Calculated properties

At the HISS level, InW3 (space group P4/mmm, tetragonal) shows a DOS within ~0.2 eV of EF of 0.416 states/eV per atom, a shear modulus (VRH average) of 106.4 GPa, a VRH Young's modulus of 273.9 GPa, a second-order elastic constant C11 of 317.3 GPa, a second-order elastic constant C12 of 213.7 GPa and a second-order elastic constant C13 of 150.8 GPa.